CrB-type ScSi (Cmcm); r2SCAN+D4; volume: 17.9 Å³ per atom